Simulation summary

[PBE0-D3(BJ)/SMD//B3LYP-D4] HF2⁻ attack on an In(OH)F(H2O)-OIn(OH)2(H2O) cluster representing In2O3 with In–O bond rupture in aqueous medium, 3 additional explicit waters, etchant concentration 1 mol/L, via initial coordination of the entering group to the metal (remark: this method missed its lab check; in ωB97M-V/SMD it lies below a neighboring minimum, so is no barrier from that side; includes the metal's uptake of water; the metal may hold too few waters; forms with a further bridge, which can be much lower, were left out): Gibbs energy of the second transition state relative to the separated reactants (In-O breaks, 25 °C) = -35.2 kJ/mol
[r²SCAN+rVV10] Al,Nb-codoped polar orthorhombic HfO2 (Pca2₁) with 6.25% Al and 6.25% Nb on the cation sites, (001)-oriented film at -2% biaxial strain, single Hf28Al2Nb2O64 special quasirandom structure (remark: not checked against measurements): lattice constant a = 5.130 Å, lattice constant b = 4.879 Å, lattice constant c = 5.087 Å
[dielectric-dependent range-separated hybrid r²SCAN] a vacancy of S beside a vacancy of S in free-standing monolayer PdS2 (pentagonal): most stable charge with Fermi level in mid gap = 0.00 e, highest stable charge = 1 e, lowest stable charge = -1 e
[transition-state theory on optB88-vdW//r²SCAN+rVV10 (no better than guessing on published processes)] bare Cu(111) against β-Si3N4(0001) with OH and NH densities of 6.0 and 6.0 nm⁻², initial uptake of tetraisopropoxohafnium with no inhibitor, precursor supplied at 10 Pa (remark: r2SCAN+rVV10 missed its lab check on sticking probabilities; first steps on ideal surfaces, not a film's selectivity; the slab has a lower form; this approach missed its lab check on selectivity; uptake on Cu(111) may be too high): log10 of the uptake rate on Cu(111) over that on hydroxylated Si3N4 (150 °C) = 0.0
[transition-state theory on HSE06-D3(BJ)//r²SCAN+rVV10] β-Si3N4(0001) with surface group densities of 6.0 nm⁻² (OH) and 6.0 nm⁻² (NH), reaction Ru(chd)(CO)3 → Ru(chd)(CO)2* + CO (Ru(chd)(CO)3 = tricarbonyl(1,3-cyclohexadiene)ruthenium), A = 1.50 nm², P = 10 Pa (remark: r2SCAN+rVV10 missed its lab check on sticking probabilities; the slab has a lower form): log10 of the net rate per site in s⁻¹, ignoring competing reactions (150 °C) = -12.2, log10 of the net rate per site in s⁻¹, ignoring competing reactions (250 °C) = -10.1, log10 of the net rate per site in s⁻¹, ignoring competing reactions (350 °C) = -8.6, log10 of the net rate per site in s⁻¹, ignoring competing reactions (450 °C) = -7.5
[r2SCAN meta-GGA] low-density a-InGaZnO4 (ρ = 4.75 g/cm³), 9 O atoms (those within 4 Å of the defect) at an O vacancy holding one H (charge -1; as H on metal; the missing O was bonded to 2 In and 1 Ga; nearest metals Ga at 1.7 Å, In at 1.9 Å, Ga at 3.3 Å, Zn at 3.6 Å and In at 3.7 Å) (remark: not checked against measurements; a learned potential made the glass; it may ionize in a larger cell; metals trap two of the electrons, and in HSE06 such forms are almost never as stable as charge +1; without the cell's charged background, about 0.2 eV higher per unit of positive charge): mean initial-state O 1s binding-energy shift (relative to the same atoms without the defect) = -0.26 eV
[transition-state theory on PBE0-D3(BJ)] gas-phase reaction Rh(EtCp)(C2H4)2 + H2 → RhH(C2H4)2 + EtCpH (remark: not checked against measurements; the saddle lies below the separated products; oxidative addition wasn't searched): log10 of the rate per molecule in s⁻¹ under 100 Pa of the co-reactant (200 °C) = -13.1, log10 of the rate per molecule in s⁻¹ under 100 Pa of the co-reactant (300 °C) = -10.1, log10 of the rate per molecule in s⁻¹ under 100 Pa of the co-reactant (400 °C) = -8.0
[ωB97X-D3(BJ)] gaseous SiH2Ph⁻, singlet, anion of: dihydrido(phenyl)silicon: zero-point energy = 2.855 eV
[HSE06 (partly with r²SCAN force constants) + T-matrix and Boltzmann transport] zinc-blende aluminum arsenide, substitutional H on the As site (H_As), charge state +2, off-center H, free-carrier scattering neglected (remark: the same calculation in r2SCAN missed its lab check on dopants that give free carriers; the defect's scattering is probably a little low): lattice thermal conductivity at 300 K (1e17 defects/cm³) = 99.4 W/(m K), lattice thermal conductivity at 300 K (1e18 defects/cm³) = 94.1 W/(m K), lattice thermal conductivity at 300 K (1e19 defects/cm³) = 65.6 W/(m K), lattice thermal conductivity at 300 K (1e20 defects/cm³) = 25.2 W/(m K), lattice thermal conductivity at 300 K (1e21 defects/cm³) = 7.98 W/(m K)
[r2SCAN meta-GGA] beta-gallium(III) oxide (C2/m, no. 12), pair made of substitutional Li on the Ga site and substitutional N on the O site (Li_Ga–N_O), charge state 0, 6-fold coordinated Ga site and 3-fold coordinated O site, C1 symmetry: bond length N-O (at the defect) = 1.373 Å, mean distance from Li to 2 O neighbours (for the defect's Li) = 1.954 Å, net spin moment = 1 μB
[rev-vdW-DF2] surface-bound PF3 on the (110) facet of molybdenum, slab cell with a surface area of 1.12 nm²: work function (3.6 per nm²) = 5.43 eV, mean Bader charge per adsorbate (3.6 per nm²) = -0.39 e, work function (4.5 per nm²) = 5.62 eV, mean Bader charge per adsorbate (4.5 per nm²) = -0.37 e, work function (5.3 per nm²) = 5.68 eV, mean Bader charge per adsorbate (5.3 per nm²) = -0.32 e
[r²SCAN with semicore states] am-In2O3, O atom (bonded to 4 In at 2.16 to 2.44 Å), defect-free, melt-quenched sample 3 (remark: such values missed their lab check; a learned potential made the glass): quadrupole coupling C_Q of ¹⁷O = 2.87 MHz
[ωB97M-V/SMD//B3LYP-D4 with no outer waters] [Ga(C3H6NO2)(H2O)4]2+ in water, octahedral, singlet, ligand bound by 1 amine N and 1 carboxyl O; ligand, in any protonation state: L-alaninate: HOMO energy = -10.460 eV, LUMO energy (may be a diffuse state) = 0.224 eV, continuum solvation energy = -1077.0 kJ/mol, dipole moment (about the center of mass) = 24.26 D
[PBEsol ΔSCF on HSE06 geometries] nitrided 4H-SiC/SiO2 stack with (0001) and (000-1) interfaces, C atom (bonded to 4 Si at 1.85 to 2.00 Å; 2.0 Å from the defect's centre; 1.3 Å into the 4H-SiC from the interface at the Si face (0001) of 4H-SiC) at a Si dangling bond (backed by three C) (charge -1; 0.5 Å into the 4H-SiC from the interface at the Si face (0001) of 4H-SiC) in a stack (remark: atoms' shifts narrowly missed their lab check; one small model of the interface): core-level C 1s binding-energy shift (relative to the mean line inside the 4H-SiC without the defect) = -0.67 eV, initial-state part of the C 1s shift (relative to the mean line inside the 4H-SiC without the defect) = -0.65 eV, final-state (screening) part of the C 1s shift (relative to the mean line inside the 4H-SiC without the defect) = -0.02 eV
[CCSD(T)//ωB97X-D3(BJ)] gaseous TiF(NH2), name: amidofluorotitanium (remark: not checked against measurements; spin-contaminated): vertical electron affinity = 0.74 eV, adiabatic electron affinity = 0.79 eV, anion vertical detachment energy = 0.81 eV
[optB88-vdW//rev-vdW-DF2] an adlayer of OH on Si/Ti-terminated C54-TiSi2(131) (axes a < b < c), 1.11 nm² cell (remark: not checked against measurements; the surface itself rearranges; at best metastable in rev-vdW-DF2): mean formation energy per adsorbate (13.6 per nm², against H2O(g) and H2(g)) = -1.03 eV, mean formation energy per adsorbate (14.5 per nm², against H2O(g) and H2(g)) = -1.00 eV, mean formation energy per adsorbate (15.4 per nm², against H2O(g) and H2(g)) = -0.90 eV
[r2SCAN meta-GGA] GaAs (F-43m), in shear on (110) along [1-10], other stresses relaxed (remark: this method missed its lab check; another distortion may set in much earlier): ideal shear strength (first peak of the true stress) = 7.45 GPa, ratio of the ideal strength to the shear modulus = 0.225
[rev-vdW-DF2] F adatom overlayer on Ru(0001), slab cell with a surface area of 1.02 nm² (remark: a forced packing, past saturation): work function (23.6 per nm²) = 8.67 eV, mean Bader charge per adsorbate (23.6 per nm²) = -0.45 e
[DLPNO-CCSD(T)/CBS//B3LYP-D4 plus ωB97M-V/SMD solvation] the aqueous cleavage of the Ge-O bond of GeH2(SiH3)-OH (a cluster model of SiGe) by HF2⁻, 3 further explicit waters, etchant at 1 mol/L, an alternative to the lowest path found, associative path (remark: this method missed its lab check; rough, as a constrained structure stands in for a saddle): Gibbs energy barrier at 25 °C (largest rise from the reactants or any minimum reached first) = 69.9 kJ/mol
[PBE0-D3(BJ)//ωB97X-D3(BJ)] dissociative electron attachment to gas-phase Sb(OH)2 producing Sb(OH)⁻ and OH (remark: not checked against measurements): thermochemical threshold energy at 0 K = 2.27 eV
[DFT (PBEsol)] yttrium-doped zinc blende GaN, 41.7 at.% on the cation sublattice, fully relaxed, single Ga28Y20N48 SQS (remark: not checked against measurements): energy relative to the wurtzite phase = 78.4 meV per formula unit
[rev-vdW-DF2] decomposition of adsorbed Ta(CH3CH(CH2)CH3)I4 to adsorbed Ta(CH3C(CH2)CH3)I4 and an adsorbed hydrogen atom on the aluminum-terminated (110) surface of Al3Ta: C-H distance in the transition state (breaking bond) = 1.89 Å, magnitude of the transition state's imaginary frequency (rigid slab) = 362 cm-1, net Bader charge on the adsorbate in the transition state = -2.36 e, zero-point correction to the forward barrier = -0.25 eV
[ωB97M-V//ωB97X-D3(BJ)] gaseous RuClBr3⁺, cation of: tribromochlororuthenium: ground-state spin multiplicity = 2
[HSE06 on r²SCAN geometries] amorphous mixed oxide of indium, gallium and zinc in the atomic proportions 3:2:1, Ga atom (bonded to 4 O; 3.90 Å from the defect) at an O vacancy holding one H (charge -1; as H on metal; the missing O was bonded to 2 In and 2 Ga; nearest metals In at 2.0 Å, In at 2.3 Å, Ga at 2.3 Å, Ga at 2.3 Å and In at 2.9 Å) (remark: such values missed their lab check; a learned potential made the glass; it may ionize in a larger cell; metals trap two of the electrons, and in HSE06 such forms are almost never as stable as charge +1; the sign means little, as η is near 1): quadrupole coupling C_Q of ⁷¹Ga = -16.7 MHz
[LDA on r²SCAN+rVV10 geometries] 10-cation-layer free-standing (11-20) slab of hexagonal wurtzite ZnO (P63mc), surface loading of 3 H2O for every 29 Å² of each face (remark: not checked against measurements; some molecules are loosely bound and turn easily; sensitive to the arrangement of H): magnitude of the difference between its faces' vacuum levels = 0.01 eV
[r2SCAN meta-GGA] F at the coincidence heterointerface of Rh(111) on Si-terminated 3C-SiC(111), substitutional solute on the Rh sublattice at 2.6 Å from the interfacial plane, 0.75 nm² per solute, 4:3 supercell matching, rotation 30°, in-plane strain in SiC of 0.7% and 0.7% (remark: not checked against measurements; an idealized interface, with no sites tried inside the SiC; the solute relaxes over 1 Å off that site): segregation energy from a substitutional site in bulk Rh (negative if bound) = -0.55 eV
[PBEsol on HSE06 geometries] HZO (Pc, no. 7), N interstitial (N_i), polar orthorhombic phase, Hf and Zr in alternate (001) planes, charge -2, spin 1/2, about C1 symmetry, nucleus: O with 2 Zr at 2.03 to 2.61 Å and 2 Hf at 2.08 to 2.15 Å, 2.55 Å from the atom with the most spin (remark: this charge is never the stable one; the sign means little, as η is near 1): quadrupole coupling eQVzz/h of ¹⁷O = 0.58 MHz
[HSE06 on r²SCAN geometries] an extra Sc atom in hydrogenated amorphous silicon carbonitride (SiCN:H) with 39% H, Fermi level at mid-gap (remark: not checked against measurements; the glass is a bond-switching model): most stable charge state = 1 e
[DD-r²SCAN] 4H-silicon carbide, substitutional Tc on the Si site (Tc_Si), minimum-energy configuration at every charge state (remark: its two charges lie on unlike sites or axes; not checked against measurements): transition level above valence band (0/-1) = 2.58 eV, pressure coefficient of the transition level's height above the valence band (0/-1) = 5 meV/GPa, pressure coefficient of the transition level's depth below the conduction band (0/-1) = -2 meV/GPa
[r²SCAN+rVV10] clean InAs(001)(2×4)-β2, reaction AsH3(g) → AsH2* + H* (dissociative adsorption) at the two atoms of one dimer (bare As and bare As), dimer of the uppermost layer, lateral cell area of 2.96 nm² (remark: this method missed its lab check on barriers; the saddle may be that of another motion): activation barrier (from an intermediate) = 1.44 eV, transition-state energy (relative to the separated reactants) = 0.63 eV, reverse barrier (from an intermediate) = 1.45 eV
[PBEsol on r²SCAN geometries] Nb4N3 (I4/mmm, no. 139), Al diffusing by the vacancy mechanism, replacing niobium, with a niobium-site vacancy as its partner (remark: not checked against measurements): solute-vacancy binding energy (positive if they attract) = 0.15 eV
[rev-vdW-DF2 on r²SCAN+rVV10 geometries] single Ir atom on a pristine 2D GaS sheet, one monolayer thick and freestanding (remark: not checked against measurements): barrier to pass through the sheet from its deepest site = 2.53 eV